{"compound": "NaNO", "space_group": "#2", "method": "DFT-r2SCAN", "energy of formation [eV per atom]": -0.80}
{"compound": "Ba2Pd4Sb2S", "space_group": "#164", "method": "DFT-PBEsol", "energy of formation [eV per atom]": -0.97}
{"compound": "LiLaS2", "space_group": "#227", "method": "DFT-r2SCAN", "energy of formation [eV per atom]": -2.06}
{"compound": "GaAl2N3", "space_group": "#36", "method": "DFT-HSE06", "energy of formation [eV per atom]": -1.19}
{"compound": "YHg", "space_group": "#221", "method": "DFT-r2SCAN", "energy of formation [eV per atom]": -0.59}
{"compound": "Li3BaC2", "space_group": "C2/m", "method": "DFT-PBEsol", "energy of formation [eV per atom]": 0.05}
{"compound": "LaNiSi3", "space_group": "#107", "method": "DFT-r2SCAN", "energy of formation [eV per atom]": -0.67}
{"compound": "Na4SrAs2", "space_group": "#166", "method": "r²SCAN+rVV10", "energy of formation [eV per atom]": -0.73}
{"compound": "K3TlF6", "space_group": "#201", "method": "DFT-r2SCAN", "energy of formation [eV per atom]": -2.64}
{"compound": "ordered YIn0.5Al0.5", "space_group": "#225", "method": "DFT-r2SCAN", "energy of formation [eV per atom]": -0.50}
{"compound": "NaSn2F5", "space_group": "#139", "method": "r²SCAN+rVV10", "energy of formation [eV per atom]": -2.58}
{"compound": "Sr2Ge2Bi", "space_group": "#65", "method": "r²SCAN+rVV10", "energy of formation [eV per atom]": -0.72}